Q: What does r²SCAN give for Gd3NiSi2 [Pnma]?
A: The ρλ along the worst axis is 133 ×10⁻¹⁶ Ω m² and the transport spin polarization is 16 %.

Q: What does r²SCAN give for Y6Pt5Au [Cmmm]?
A: The ρλ along the worst axis is 10.7 ×10⁻¹⁶ Ω m².

Q: What does r²SCAN give for LiPrGe2 [Pnma]?
A: The ρλ along the worst axis is 55.5 ×10⁻¹⁶ Ω m².

Task: estimate the r²SCAN result for PdAg3Zn4 [Pmna].
Answer: ρλ along the worst axis 12.9 ×10⁻¹⁶ Ω m²

Task: estimate the r²SCAN result for TaCr2B6 [P6/mmm].
Answer: ρλ along the worst axis 25.4 ×10⁻¹⁶ Ω m²

Q: What does r²SCAN give for LaCoCuGe2 [I-4m2]?
A: The ρλ along the worst axis is 17.8 ×10⁻¹⁶ Ω m² and the transport spin polarization is 35 %.

Task: estimate the r²SCAN result for Pd2Pt3Cu [C2/c].
Answer: ρλ along the worst axis 11.8 ×10⁻¹⁶ Ω m²

Q: What does r²SCAN give for Co4MnS8 [C2/m]?
A: The ρλ along the worst axis is 42.1 ×10⁻¹⁶ Ω m² and the transport spin polarization is 58 %.

Task: estimate the r²SCAN result for La2GaSi2 [C2/m].
Answer: ρλ along the worst axis 46.1 ×10⁻¹⁶ Ω m²

Task: estimate the r²SCAN result for Nb3RuIr2 [Cmmm].
Answer: ρλ along the worst axis 6.97 ×10⁻¹⁶ Ω m²

Q: What does r²SCAN give for Ba2InAl4Ge3 [P-4m2]?
A: The ρλ along the worst axis is 143 ×10⁻¹⁶ Ω m².

Q: What does r²SCAN give for CaZn5Al7 [Imm2]?
A: The ρλ along the worst axis is 11.9 ×10⁻¹⁶ Ω m².

Q: What does r²SCAN give for SrZn2InAl [I4mm]?
A: The ρλ along the worst axis is 13.7 ×10⁻¹⁶ Ω m².

Q: What does r2SCAN+rVV10 give for Mg4In3Bi2 [P-1]?
A: The ρλ along the worst axis is 18.7 ×10⁻¹⁶ Ω m².

Q: What does r²SCAN give for Y2RuCu [P4/mmm]?
A: The ρλ along the worst axis is 12.3 ×10⁻¹⁶ Ω m².

Q: What does r²SCAN give for NdAu2Ge2 [I4/mmm]?
A: The ρλ along the worst axis is 18.5 ×10⁻¹⁶ Ω m².